| crystal | system | theory | remark | result |
|---|---|---|---|---|
| B2S2Te | sheet, two layers, parallel, S over S | revPBE+D3(BJ) | - | electronic DOS in a window of about ±0.2 eV centered on the Fermi energy 0.282 states/eV per atom |
| titanium(IV) selenide | 2D sheet, 180°-twisted bilayer, Se-on-Se stacking | DFT (LDA) | - | electronic DOS in a window of about ±0.2 eV centered on the Fermi energy 0.288 states/eV per atom; interlayer binding energy E<sub>b</sub> of the two sheets 0.146 J m-2 |
| VS2 | sheet, two layers, turned 180°, S over a hollow | DFT (PBEsol) | - | electronic DOS in a window of about ±0.2 eV centered on the Fermi energy 0.491 states/eV per atom; spin polarization around the Fermi energy -19.33 %; largest atomic spin magnetic moment 0.901 Bohr magnetons |
| HfSeTe | 2D sheet, double layer, interlayer rotation 180°, Te at the Se top site | PBE+rVV10L | - | electronic DOS in a window of about ±0.2 eV centered on the Fermi energy 0.215 states/eV per atom |
| niobium(IV) sulfide | 2D sheet, 180°-twisted bilayer, S-on-S stacking | PBE+D2 | - | electronic DOS in a window of about ±0.2 eV centered on the Fermi energy 0.564 states/eV per atom |
| Ge<sub>2</sub>P<sub>2</sub>Te | 2D sheet, 2L, θ = 180°, P aligned over a deeper P atom | PBE+D3(BJ) | - | electronic DOS in a window of about ±0.2 eV centered on the Fermi energy 0.381 states/eV per atom; interlayer binding energy E<sub>b</sub> of the two sheets 0.562 J m-2 |
| tantalum disulphide | 2D sheet | DFT (LDA) | - | electronic DOS in a window of about ±0.2 eV centered on the Fermi energy 0.542 states/eV per atom |
| HfSTe | 2D sheet, 180°-twisted bilayer, S-on-S stacking | PBE+D3(BJ) | - | electronic DOS in a window of about ±0.2 eV centered on the Fermi energy 0.219 states/eV per atom; interlayer binding energy E<sub>b</sub> of the two sheets 0.378 J m-2 |
| vanadium(IV) telluride | 2D sheet, bilayer, 180° twist, Te above a hollow site | DFT (PBE) | doubtful | electronic DOS in a window of about ±0.2 eV centered on the Fermi energy 0.245 states/eV per atom; spin polarization around the Fermi energy -32.24 % |
| tantalum(IV) selenide | 2D sheet, parallel bilayer, Se-on-Se stacking | LDA (VWN) | - | electronic DOS in a window of about ±0.2 eV centered on the Fermi energy 0.819 states/eV per atom |
| VAsBr | sheet, two layers, turned 180°, As over V | DFT (LDA) | - | electronic DOS in a window of about ±0.2 eV centered on the Fermi energy 0.967 states/eV per atom; spin polarization around the Fermi energy -13.83 %; largest atomic spin magnetic moment 0.510 Bohr magnetons |
| VTeSe | 2D sheet, 2L, θ = 0°, Se-over-hollow registry | PBE+D3(BJ) | doubtful | electronic DOS in a window of about ±0.2 eV centered on the Fermi energy 0.366 states/eV per atom; spin polarization around the Fermi energy -22.61 % |
| TiSSe | 2D sheet | vdW-DF-cx | - | electronic DOS in a window of about ±0.2 eV centered on the Fermi energy 0.256 states/eV per atom |
| NbSeTe | 2D sheet, bilayer, 180° twist, Se above a hollow site | SCAN | - | electronic DOS in a window of about ±0.2 eV centered on the Fermi energy 0.914 states/eV per atom |
| VSSe | 2D sheet, 180°-twisted bilayer, Se-on-Se stacking | LDA (VWN) | - | electronic DOS in a window of about ±0.2 eV centered on the Fermi energy 0.850 states/eV per atom; largest atomic spin magnetic moment 0.000 Bohr magnetons |
| NbOS | 2D sheet | PBE+D3(BJ) | - | electronic DOS in a window of about ±0.2 eV centered on the Fermi energy 1.199 states/eV per atom |
| tin ditelluride | 2D sheet, bilayer, 0° twist, Te over deeper-lying Te | PBE+D3(BJ) | doubtful | electronic DOS in a window of about ±0.2 eV centered on the Fermi energy 0.508 states/eV per atom |
| GeSb<sub>2</sub>S<sub>4</sub> | 2D sheet, double layer, interlayer rotation 180°, S at the Sb top site | rev-vdW-DF2 | - | electronic DOS in a window of about ±0.2 eV centered on the Fermi energy 0.125 states/eV per atom; interlayer binding energy E<sub>b</sub> of the two sheets 0.326 J m-2 |
| In2Te3 | sheet, two layers, parallel, Te over Te | r2SCAN+D3(BJ) | - | electronic DOS in a window of about ±0.2 eV centered on the Fermi energy 0.322 states/eV per atom |
| SnSeTe | 2D sheet, bilayer, 0° twist, Te atop Sn | r2SCAN+D3(BJ) | - | electronic DOS in a window of about ±0.2 eV centered on the Fermi energy 0.331 states/eV per atom |
| ZrSeTe | 2D sheet, double layer, interlayer rotation 180°, Se at the Zr top site | DFT (r2SCAN) | - | electronic DOS in a window of about ±0.2 eV centered on the Fermi energy 0.189 states/eV per atom |
| NbSe2 | sheet, two layers, turned 180°, Se over Se | SCAN | - | electronic DOS in a window of about ±0.2 eV centered on the Fermi energy 0.857 states/eV per atom |
| ordered In<sub>0.5</sub>Ga<sub>0.5</sub>O | 2D sheet, double layer, interlayer rotation 180°, O at the In top site | optB88-vdW | doubtful | electronic DOS in a window of about ±0.2 eV centered on the Fermi energy 0.159 states/eV per atom |
| SbGaSe2Te | sheet, two layers, turned 180°, Se over Se | MS2 | - | electronic DOS in a window of about ±0.2 eV centered on the Fermi energy 0.138 states/eV per atom |